First-principles data

Calculations on LaBiSc2O6 (P-3m1) with MACE-MPA-0 (machine-learned potential) yield an atomic volume of 15.1 Å³/atom.